Crystal  Symmetry  System  Method  Result
BaCaTi2O6 (barium calcium titanium oxide)  P4mm  lattice fixed to that of BaSrTi2O6  PBE  average nearest-neighbor distance 2.046 Å; mean bond length between the Ca site and its 12 nearest neighbours 2.858 Å
RuCo3Si8 (ruthenium cobalt silicide)  R-3m  +2.4% biaxial (0001) strain at constant perpendicular cell length  r2SCAN  average nearest-neighbor distance 2.319 Å; shortest Co–neighbor distance in the first coordination shell 2.258 Å; largest Co–ligand distance in the first coordination shell 2.360 Å
Mg6N2PSb  P4/mmm  -3.6% uniaxial strain along [110], other dimensions held  PBEsol  average nearest-neighbor distance 2.251 Å; shortest Sb–neighbor distance in the first coordination shell 2.894 Å; largest Sb–ligand distance in the first coordination shell 3.045 Å
Zr2CN  P4/mmm  on the lattice of Ti2CN  PBEsol  average nearest-neighbor distance 2.124 Å; mean bond length between the Zr site and its 6 nearest neighbours 2.124 Å
Sr3Zr2SnO9  P4/mmm  on the lattice of Sr3Ti2SnO9  r2SCAN  average nearest-neighbor distance 2.139 Å; mean bond length between the Zr site and its 6 nearest neighbours 1.990 Å
Ba2TiRuO6 (barium titanium ruthenium oxide)  Pmm2  shear strain of +0.75% between the [010] and [100] directions  PBEsol  average nearest-neighbor distance 2.141 Å; shortest Ti–neighbor distance in the first coordination shell 1.961 Å; largest Ti–ligand distance in the first coordination shell 2.007 Å
Cu-Pd compound Cu3Pd5  I4/mmm  lattice fixed to that of Cu3Ni5  PBE  average nearest-neighbor distance 2.506 Å; mean bond length between the Pd site and its 12 nearest neighbours 2.514 Å
NaLiBa2Sb2 (sodium lithium barium antimonide)  P-62m  lattice fixed to that of NaLiBa2Bi2  PBE  average nearest-neighbor distance 3.341 Å; mean bond length between the Sb site and its 9 nearest neighbours 3.478 Å
ZrNiSi2  Pmma  on the lattice of ZrTiSi2  PBEsol  average nearest-neighbor distance 2.444 Å; mean bond length between the Ni site and its 7 nearest neighbours 2.539 Å
Bi2Te2Se  -  2D sheet, lattice fixed to that of Bi2Te2S  PBE  average nearest-neighbor distance 3.036 Å; geometric thickness (center to center of the outermost atoms) 7.517 Å; mean bond length between the Se site and its 3 nearest neighbours 2.896 Å
Zn6As3BrCl2  P31m  lattice fixed to that of Zn6P3BrCl2  PBE+D3(BJ)  average nearest-neighbor distance 2.381 Å; mean bond length between the As site and its 4 nearest neighbours 2.315 Å
titanium orthosilicate (TiSiO4)  C222_1  lattice fixed to that of GeSiO4  PBE  average nearest-neighbor distance 1.664 Å; mean bond length between the Ti site and its 4 nearest neighbours 1.814 Å
Ga3AsSb2  I-4m2  lattice fixed to that of In3AsSb2  PBEsol  average nearest-neighbor distance 2.746 Å; mean bond length between the Ga site and its 4 nearest neighbours 2.764 Å
Te2P2O9  Cc  +1.5% uniaxial strain along [100], other dimensions held  PBEsol  average nearest-neighbor distance 1.641 Å; shortest O–neighbor distance in the first coordination shell 1.553 Å; largest O–ligand distance in the first coordination shell 1.923 Å
zirconium germanate (ZrGeO4)  R-3m  shear strain of +1.2% between the [1-100] and [0001] directions  r2SCAN  average nearest-neighbor distance 1.787 Å; shortest O–neighbor distance in the first coordination shell 1.725 Å; largest O–ligand distance in the first coordination shell 1.954 Å
WMoS3Te  Imm2  -2.25% biaxial strain in the (010) plane, other dimensions held  PBE+D3(BJ)  average nearest-neighbor distance 2.441 Å; shortest Mo–neighbor distance in the first coordination shell 2.389 Å; largest Mo–ligand distance in the first coordination shell 2.403 Å
BaLaCo2O6 (barium lanthanum cobalt oxide)  P4/mmm  +2% biaxial (001) strain at constant perpendicular cell length  PBEsol  average nearest-neighbor distance 2.083 Å; shortest Ba–neighbor distance in the first coordination shell 2.777 Å; largest Ba–ligand distance in the first coordination shell 2.834 Å
Zr-Cd compound ZrCd2  I4/mmm  lattice fixed to that of ZrAg2  PBEsol  average nearest-neighbor distance 2.877 Å; mean bond length between the Cd site and its 10 nearest neighbours 2.905 Å
MoO2  P42/mnm  on the lattice of PbO2  r2SCAN  average nearest-neighbor distance 2.171 Å; mean bond length between the Mo site and its 6 nearest neighbours 2.177 Å
TiMo3Se3Te5  P3m1  +3% biaxial (0001) strain at constant perpendicular cell length  rev-vdW-DF2  average nearest-neighbor distance 2.671 Å; shortest Mo–neighbor distance in the first coordination shell 2.594 Å; largest Mo–ligand distance in the first coordination shell 2.760 Å
YAlPAs  R3m  lattice fixed to that of InAlPAs  LDA  average nearest-neighbor distance 2.431 Å; mean bond length between the Y site and its 4 nearest neighbours 2.613 Å
La3FeAl2O9 (lanthanum iron aluminum oxide)  P4/mmm  +2.4% biaxial (001) strain at constant perpendicular cell length  PBEsol  average nearest-neighbor distance 2.069 Å; shortest Al–neighbor distance in the first coordination shell 1.877 Å; largest Al–ligand distance in the first coordination shell 1.932 Å
Ge2Bi2Te  -  2D sheet  PBEsol  average nearest-neighbor distance 2.684 Å; geometric thickness (center to center of the outermost atoms) 8.040 Å; lattice constant a 4.087 Å; mean bond length between the Bi site and its 3 nearest neighbours 2.725 Å
ordered Pd2Ge0.5Si0.5  P-6  -1.5% biaxial (0001) strain at constant perpendicular cell length  PBEsol  average nearest-neighbor distance 2.457 Å; shortest Si–neighbor distance in the first coordination shell 2.405 Å; largest Si–ligand distance in the first coordination shell 2.554 Å